Computed values

Formula & Symmetry & Case & Method & E$_{vac}$ − E$_F$ [eV] \\
\hline
NbP (niobium monophosphide) & P$\bar{6}$m2, no. 187 & (11$\bar{2}$0)-oriented surface, 4.9 Å film & MS2 & 4.37 \\